{"formula": "ZrSe2", "sg": "P-3m1", "xc": "AMSET without the carriers' screening of phonons (r²SCAN's bands fitted to HSE06's, with spin-orbit coupling)", "n-type Seebeck coefficient S (10¹⁹ cm⁻³, 900 K, AMSET) [μV/K]": -214, "μe (AMSET, 900 K, second-best axis) [cm² V⁻¹ s⁻¹]": 13, "electron POP scattering rate at 900 K (undoped crystal) [per ps]": 308.1, "ratio of POP to total scattering rate for electrons in the pristine crystal at T = 900 K [%]": 94, "n-type power factor anisotropy at 900 K (AMSET, best-axis peak over worst-axis value at the same doping)": 20.7, "maximum n-type power factor along the best axis at 900 K (AMSET) [μW/(cm K²)]": 42.7}
{"formula": "BiGa2Se4", "sg": "P4/nnc, tetragonal", "case": "temperature: 900, bands: hse06, carriers: electrons, doping: 19", "xc": "AMSET without the carriers' screening of phonons (r²SCAN's bands fitted to HSE06's, without spin-orbit coupling)", "n-type Seebeck coefficient S (10¹⁹ cm⁻³, 900 K, AMSET) [μV/K]": -574, "AMSET-calculated power factor (PF) at 900 K, maximised over electron concentration [μW/(cm K²)]": 8.4, "maximum n-type power factor along the best axis at 900 K (AMSET) [μW/(cm K²)]": 12.1, "n-type power factor anisotropy at 900 K (AMSET, best-axis peak over worst-axis value at the same doping)": 1.8, "zT_max (n-type, 900 K, assumed κ_lat)": 0.58}
{"formula": "Lu2UO6", "sg": "P2/c, monoclinic", "case": "temperature: 900, bands: hse06, carriers: electrons, doping: 19", "xc": "AMSET without the carriers' screening of phonons (r²SCAN's bands fitted to HSE06's, with spin-orbit coupling)", "n-type Seebeck coefficient S (10¹⁹ cm⁻³, 900 K, AMSET) [μV/K]": -623, "AMSET-calculated power factor (PF) at 900 K, maximised over electron concentration [μW/(cm K²)]": 0.5, "maximum n-type power factor along the best axis at 900 K (AMSET) [μW/(cm K²)]": 1.2, "n-type power factor anisotropy at 900 K (AMSET, best-axis peak over worst-axis value at the same doping)": 15.2, "zT_max (n-type, 900 K, assumed κ_lat)": 0.04}
{"formula": "Ba2SrUO6", "sg": "P2_1/c, monoclinic", "xc": "AMSET without the carriers' screening of phonons (r²SCAN's bands fitted to HSE06's, with spin-orbit coupling)", "n-type Seebeck coefficient S (10¹⁹ cm⁻³, 900 K, AMSET) [μV/K]": -615, "ratio of POP to total scattering rate for electrons in the pristine crystal at T = 900 K [%]": 62}
{"formula": "BaIn2Sb4", "sg": "Pnma", "xc": "AMSET without the carriers' screening of phonons (r²SCAN's bands fitted to HSE06's, with spin-orbit coupling)", "n-type Seebeck coefficient S (10¹⁹ cm⁻³, 900 K, AMSET) [μV/K]": -344, "electron POP scattering rate at 900 K (undoped crystal) [per ps]": 103.8}
{"formula": "K2Sn2O3", "sg": "I2_13, cubic", "case": "temperature: 900, bands: hse06, carriers: electrons, doping: 19", "xc": "AMSET without the carriers' screening of phonons (r²SCAN's bands fitted to HSE06's, without spin-orbit coupling)", "n-type Seebeck coefficient S (10¹⁹ cm⁻³, 900 K, AMSET) [μV/K]": -529, "AMSET-calculated power factor (PF) at 900 K, maximised over electron concentration [μW/(cm K²)]": 18.0, "maximum n-type power factor along the best axis at 900 K (AMSET) [μW/(cm K²)]": 18.0, "n-type power factor anisotropy at 900 K (AMSET, best-axis peak over worst-axis value at the same doping)": 1.0, "zT_max (n-type, 900 K, assumed κ_lat)": 0.91}
{"formula": "ordered CdSnAs0.5P1.5", "sg": "C2, monoclinic", "xc": "AMSET without the carriers' screening of phonons (r²SCAN's bands fitted to HSE06's, with spin-orbit coupling)", "n-type Seebeck coefficient S (10¹⁹ cm⁻³, 900 K, AMSET) [μV/K]": -148, "electron POP scattering rate at 900 K (undoped crystal) [per ps]": 28.2}
{"formula": "Cu2AlBSe4", "sg": "I-4, tetragonal", "case": "temperature: 900, carriers: electrons, doping: 19", "xc": "AMSET, without screening, in r²SCAN with spin-orbit coupling", "n-type Seebeck coefficient S (10¹⁹ cm⁻³, 900 K, AMSET) [μV/K]": -420}
{"formula": "ordered ZnTe0.5Se0.5", "sg": "I-42d, tetragonal", "xc": "AMSET without the carriers' screening of phonons (r²SCAN's bands fitted to HSE06's, with spin-orbit coupling)", "n-type Seebeck coefficient S (10¹⁹ cm⁻³, 900 K, AMSET) [μV/K]": -189, "electron POP scattering rate at 900 K (undoped crystal) [per ps]": 92.6, "ratio of POP to total scattering rate for electrons in the pristine crystal at T = 900 K [%]": 93, "electrical conductivity σ calculated with AMSET for 10¹⁹ cm⁻³ electron doping at 900 K [S/cm]": 149}
{"formula": "AgGaTe2", "sg": "I-42d", "xc": "AMSET without the carriers' screening of phonons (r²SCAN's bands fitted to HSE06's, with spin-orbit coupling)", "n-type Seebeck coefficient S (10¹⁹ cm⁻³, 900 K, AMSET) [μV/K]": -167, "electron POP scattering rate at 900 K (undoped crystal) [per ps]": 42.7, "ratio of POP to total scattering rate for electrons in the pristine crystal at T = 900 K [%]": 88, "electrical conductivity σ calculated with AMSET for 10¹⁹ cm⁻³ electron doping at 900 K [S/cm]": 260}
{"formula": "BaSe2S", "sg": "P21", "case": "temperature: 900, bands: hse06, carriers: electrons, doping: 19", "xc": "AMSET without the carriers' screening of phonons (r²SCAN's bands fitted to HSE06's, with spin-orbit coupling)", "n-type Seebeck coefficient S (10¹⁹ cm⁻³, 900 K, AMSET) [μV/K]": -470, "AMSET-calculated power factor (PF) at 900 K, maximised over electron concentration [μW/(cm K²)]": 6.1, "maximum n-type power factor along the best axis at 900 K (AMSET) [μW/(cm K²)]": 9.0, "n-type power factor anisotropy at 900 K (AMSET, best-axis peak over worst-axis value at the same doping)": 1.9, "zT_max (n-type, 900 K, assumed κ_lat)": 0.41}
{"formula": "In2Ga3As3S3", "sg": "P31m", "case": "temperature: 900, bands: hse06, carriers: electrons, doping: 19", "xc": "AMSET without the carriers' screening of phonons (r²SCAN's bands fitted to HSE06's, with spin-orbit coupling)", "n-type Seebeck coefficient S (10¹⁹ cm⁻³, 900 K, AMSET) [μV/K]": -254, "AMSET-calculated power factor (PF) at 900 K, maximised over electron concentration [μW/(cm K²)]": 7.7, "maximum n-type power factor along the best axis at 900 K (AMSET) [μW/(cm K²)]": 9.5, "n-type power factor anisotropy at 900 K (AMSET, best-axis peak over worst-axis value at the same doping)": 1.5, "zT_max (n-type, 900 K, assumed κ_lat)": 0.47}